Calculated properties

When HCN* → CH* + N* on Ru(0001) precovered with 7.9 F/nm² (supercell area of 1.02 nm²) is calculated with harmonic transition-state theory on rev-vdW-DF2 (remark: this method missed its lab check on clean surfaces' barriers; the layer rearranges into a higher form than its reference, and a lower one may exist; the barrier may be too low, as DFT didn't follow the whole path), the log₁₀ of the forward rate constant k$_f$ (s⁻¹) at 200 °C is 3.6, the log₁₀ of the forward rate constant k$_f$ (s⁻¹) at 300 °C is 5.1, the log₁₀ of the forward rate constant k$_f$ (s⁻¹) at 400 °C is 6.2 and the lg(k$_{rev}$/s⁻¹) at 300 °C, site-normalised, unit coverages is -5.5.
When the removal of one surface atom as ZnF2(g) on OH-covered am-InGaZnO$_4$ in a rearranged geometry, with 1.7 × 10¹⁴ OH/cm² replaced by F (1.16 nm² supercell) is calculated with r2SCAN+rVV10 (remark: not checked against measurements; an upper bound; one patch of a glass that a learned potential made), the ΔE$_{removal}$ at the most favorable site found, with any ligands drawn from the surface is 4.94 eV.
We ran r2SCAN+rVV10 on monoclinic P21/c Hf$_{0.5}$Zr$_{0.5}$O$_2$ with 6.25% cation-site Ca doping and 3.12% of O sites vacant for charge compensation (in-plane cell vectors of the polar phase's (001) plane scaled by +2% biaxial strain, own orientation of lowest energy, one special quasi-random Hf$_{15}$Zr$_{15}$Ca$_2$O$_{62}$ cell) and found that its average QTAIM atomic charge of Ca is 1.58 e, its average QTAIM atomic charge of Hf is 2.72 e, its average QTAIM atomic charge of Zr is 2.68 e and its average QTAIM atomic charge of O is -1.36 e.
When interstitial O in amorphous Ga-Zn oxide (Ga:Zn = 1:5) (at a site where it rests at charge 0 as a peroxide ion, with O bonded to Zn at 1.93 Å, Zn at 2.08 Å, and O bonded to Zn at 1.94 Å, Zn at 1.98 Å, Fermi level at the conduction band minimum, against ½O2) is calculated with HISS (remark: a learned potential made the glass; not checked against measurements, and a related check on crystals missed; a single hole may be bound too weakly; one site in one model; a lower form of another sort isn't counted), the charged-state formation energy (q = -1) is -0.09 eV.
We ran DFT (PBEsol) on rhenium on a lattice site in Ag (remark: a doubtful electronic state; this method missed its lab check) and found that its ΔE$_f$ at a hydrostatic volume change ΔV/V$_0$ = -1.5% is -27 meV, its ΔE$_f$ at a hydrostatic volume change ΔV/V$_0$ = +1.5% is 29 meV, its change in defect formation energy at -2% biaxial strain in the (111) plane is -28 meV, its change in defect formation energy at +2% biaxial strain in the (111) plane is 68 meV, its formation energy relative to the unstrained crystal at -1% strain under [100] uniaxial stress is -4 meV and its formation energy relative to the unstrained crystal at +1% strain under [100] uniaxial stress is 2 meV.
When a Cl atom (in Cl2HMoO2; bonded to Mo; one of 2 alike) of reacted MoO2Cl2 (split into Cl2MoO (on H and Si) and O (on Si)) on Si(111) surface with each outermost Si atom capped by one H atom (adsorbate coverage of 0.87 per nm²) is calculated with HSE06 ΔSCF on r2SCAN+rVV10 geometries (remark: its lab check passed, but had no case like this; other products may be lower), the Cl 2p3/2 core-level binding energy (CLBE, from the surface's pre-adsorption vacuum level, aligned to one measured peak) is 202.08 eV.
When silicon-site nitrogen in zincblende Si$_{0.5}$Ge$_{0.5}$ (an ordered alloy, charge 0, spin 1/2, about Td symmetry, nucleus: Ge with 4 Si at 2.40 Å, 5.71 Å from the atom with the most spin, mean of 12 alike) is calculated with HSE06 hybrid DFT (remark: the isotropic part lacks core polarization), the isotropic hyperfine coupling A$_{iso}$ of the ⁷³Ge nucleus is -1.37 MHz and the ⁷³Ge axial hyperfine parameter b (defined by A∥ = a + 2b) is -0.01 MHz.
We ran transition-state theory on r2SCAN+rVV10 on the reaction [C4H12NSi]H* + Hf(NMe2)4 → [C4H12NSi]Hf(NMe2)3* + HNMe2 (Hf(NMe2)4 = tetrakis(dimethylamido)hafnium) at a full inhibitor layer of bis(dimethylamino)dimethylsilane (bound by SiMe2(NMe2)2 + 2 H* → SiC4H13N* + C2H7N; 2.0 per nm²) on amorphous WO$_3$ with 4.1 × 10¹⁴ OH/cm² (model of W native oxide) (lateral cell area 1.46 nm², under 10 Pa of gas) (remark: not checked against measurements; a structure isn't fully relaxed; from a constrained structure, not a true saddle; one patch of a glass that a learned potential made; the reference layer relaxed to a lower form; with estimated vibrations) and found that its Arrhenius activation energy E$_a$ with the adsorbed state as initial state, T = 250 °C is 1.38 eV, its base-10 logarithm of the Arrhenius A factor for reaction from the adsorbed precursor state in s⁻¹ at 250 °C is 9.6 and its log10 of the forward rate constant from the adsorbed state (s⁻¹) at 250 °C is -3.8.